Simulation summary

Na2AcYTeS3 (Pm) by HSE06 hybrid DFT (remark: doubtful: it includes the strain energy of another functional's geometry) => E_mix (ref. Na2AcYS4 and Na2AcYTe4, both P2/m) 9.508 meV per atom
Na2AcYTe3S (Pm) by HSE06 hybrid DFT (remark: doubtful: it includes the strain energy of another functional's geometry) => E_mix (ref. Na2AcYS4 and Na2AcYTe4, both P2/m) 32.99 meV per atom